{"compound": "TiPt3", "space_group": "I4/mmm", "system": "(100) surface, 3.9 Å film", "method": "HISS", "remark": "doubtful: it includes the strain energy of another functional's geometry", "specific surface energy [J/m²]": 2.40}
{"compound": "Ag3Au4La2 (001)", "space_group": "Fmmm", "system": "film 14.5 angstroms in thickness", "method": "MACE-MPA-0 (machine-learned potential)", "specific surface energy [J/m²]": 0.70}
{"compound": "AlZn2Pt4La (10-10)", "space_group": "R-3m", "system": "film 3.7 angstroms in thickness", "method": "hybrid DFT (HSE06)", "remark": "doubtful: it includes the strain energy of another functional's geometry", "specific surface energy [J/m²]": 1.32}
{"compound": "CuAg4La5 (101)", "space_group": "P4/mmm", "system": "film 7.2 angstroms in thickness", "method": "hybrid DFT (HSE06)", "remark": "doubtful: it includes the strain energy of another functional's geometry", "specific surface energy [J/m²]": 0.91}
{"compound": "AlIn2As3 (10-10)", "space_group": "P-3m1", "system": "film 13.6 angstroms in thickness", "method": "DFT (r2SCAN)", "remark": "doubtful: it includes the strain energy of another functional's geometry", "specific surface energy [J/m²]": 0.51}
{"compound": "TaTi (001)", "space_group": "P4/nmm", "system": "film 19.3 angstroms in thickness", "method": "DFT (LDA)", "remark": "doubtful: it includes the strain energy of another functional's geometry", "specific surface energy [J/m²]": 1.79}
{"compound": "RuWNbTa (110)", "space_group": "F-43m", "system": "film 9.0 angstroms in thickness", "method": "DFT-PBEsol", "specific surface energy [J/m²]": 3.01}
{"compound": "SrSn5", "space_group": "Immm", "system": "(010) surface, 6.9 Å film", "method": "PET-MAD-S 1.6 (machine-learned potential)", "specific surface energy [J/m²]": 0.59}
{"compound": "Al5CuRh4 (110)", "space_group": "P4/mmm", "system": "film 8.4 angstroms in thickness", "method": "r2SCAN+SOC", "remark": "doubtful: it includes the strain energy of another functional's geometry", "specific surface energy [J/m²]": 1.89}
{"compound": "AlFeMnNb (110)", "space_group": "F-43m", "system": "film 4.2 angstroms in thickness", "method": "DFT-PBEsol", "specific surface energy [J/m²]": 2.47}
{"compound": "Pt3Zr2Si4 (110)", "space_group": "Cmce", "system": "film 10.1 angstroms in thickness", "method": "mBEEF", "remark": "doubtful: it includes the strain energy of another functional's geometry", "specific surface energy [J/m²]": 1.50}
{"compound": "MgCN2 (11-20)", "space_group": "R-3m", "system": "film 9.8 angstroms in thickness", "method": "SCAN", "remark": "doubtful: it includes the strain energy of another functional's geometry", "specific surface energy [J/m²]": 0.80}